When H₃I₃Se₃Ti₂Zr in Cm, #8 is calculated with MS-B86bl (remark: doubtful: it includes the strain energy of another functional's geometry), the energy of mixing from ZrSeHI and TiSeHI in the R3m structure is 9.695 meV/atom.